First-principles data

BEEF-vdW run on (101) AlCu4Sc5 surface in P4/mmm, 12.6 Å thick film finished: workfunction = 3.7 eV
HSE06 run on AuNa3O2 in P42/mnm, Cd_Au center, 1/8 substitution finished: energy of substitution = 1.0 eV
HISS run on KGaH2 in Cmcm, (001) surface, 13.5 Å film finished: calculated minimum vertical band gap = 0.558 eV
PBEsol run on MnBaP2O7 in P-1, Va_P^{0} center (site 1 of 2), pure-element reservoirs, 44-atom supercell finished: E_form = 6.8 eV